Simulation summary

rev-vdW-DF2 run on otherwise H-covered Ge(110), band of the antisymmetric deformation of SiH3 bonded to Ge (2 modes per cell) at the reacting site after the step SiH4(g) → SiH3* + H* (at two bonded surface atoms (bare Ge and bare Ge)), 1.4 nm² cell (remark: not checked against measurements; the product may have lower forms) finished: infrared band strength per cell for out-of-plane polarisation = 4.7 km/mol